DFT results

We ran PBEsol on the (100) face of RuSbP (Pmn21, #31) (thickness t = 12.1 Å) and found that its work function is 4.5 eV.

We ran PBEsol on NiPtBi3 (P21/m, #11) and found that its density of states within about 0.4 eV of the Fermi level is 0.526 states/eV per atom and its highest zone-centre vibration of the computed cell is 203.7 cm⁻¹.

When a neutral interstitial H atom in Ba2CuTeO6 (I4/mmm, #139) (simulation box of 30 atoms) is calculated with HISS, the net spin moment of the cell is 2 μB and the largest spin moment on one atom is 0.638 μB.

When the (010) face of Cu2HgIn2S5 (Cm, #8) (thickness t = 7.9 Å) is calculated with MACE-MPA-0 (machine-learned potential), the surface energy is 0.3 J/m².

We ran DD-r²SCANH on GaB4P4Sb (I-4, #82) and found that its calculated widest gap near the Fermi level is 1.725 eV and its calculated gap between filled and empty levels is 1.725 eV.

We ran r²SCAN on the (100) face of Zr2TiO6 (P42/mnm, #136) (thickness t = 9.5 Å) and found that its calculated band gap is 3.4 eV.

We ran HSE06 on the (001) face of La4RhIn (C2/c, #15) (thickness t = 8.4 Å) (remark: doubtful: it includes the strain energy of another functional's geometry) and found that its surface energy is 0.9 J/m².

When YNb2Ru3 (P4/mmm, #123) is calculated with r²SCAN+SOC (remark: doubtful: it includes the strain energy of another functional's geometry), the energy of formation is -0.4 eV per atom.

When the (10-10) face of LaCuIn (P-62m, #189) (thickness t = 12.9 Å) is calculated with PBEsol, the work function is 2.9 eV.

We ran r²SCAN on the (11-20) face of wurtzite gallium phosphide (thickness t = 7.7 Å) and found that its mean distance to the nearest neighbour is 2.316 Å, its distance between the film's outermost nuclei is 6.106 Å and its shortest distance between two atoms is 2.293 Å.

We ran PBEsol on a neutral Pt-on-Cr antisite in CrCoPt2 (P4/mmm) (32-atom cell, from the pure elements) (remark: doubtful) and found that its defect formation energy is 0.6 eV.

When the (101) face of Hf4MoGe3 (I4/mcm, #140) (thickness t = 11.7 Å) is calculated with r²SCAN, the work function is 3.8 eV.